{"formula": "amorphous SiO2 surface with 4.1 OH groups per nm²", "case": "band of the O-H stretch of hydrogen-bonded OH bonded to Si (the higher in wavenumber of 2 such; one mode per cell) at the reacting site after the step O-H* + SiH3(NiPr2) → O-SiH3* + HNiPr2, supercell cross-section 1.5 nm²", "xc": "PBEsol", "remark": "one small patch, and a learned potential made the glass; the product may have lower forms", "mean length of the bonds involved in the stretch [Å]": 0.993}